First-principles data

Na2MnO2 (C2/c, monoclinic) by r²SCAN+U => theoretical direct gap Eg^dir 1.53 eV
MgZn2Al3 (Immm) by DFT-r2SCAN => plasma energy 6.30 eV, Fermi velocity vF (rms) 9.43 ×10⁵ m/s, ρλ 12.3 ×10⁻¹⁶ Ω m², ħω_p,min 5.85 eV, max. plasma freq. 6.79 eV, ρλ along the most favorable axis 10.9 ×10⁻¹⁶ Ω m²
Rb4BiF (Cmcm, orthorhombic) by r²SCAN+rVV10 => shortest Rb–F bond length 2.69 Å, shortest Rb–Bi bond length 3.80 Å
LaAgSe2 (R-3m, rhombohedral) by r²SCAN+rVV10 shifted to the HSE06 gap => direct-transition absorption onset at α = 1 × 10⁴ cm⁻¹ 2.95 eV, theoretical blueshift of the absorption onset from the bandgap 0.38 eV, direct-transition absorption onset at α = 10 × 10⁴ cm⁻¹ 3.09 eV, direct-transition absorption coefficient α(589 nm) 0.00 per μm, ideal solar cell efficiency η (thickness L = 0.5 μm, direct absorption) 4.8 %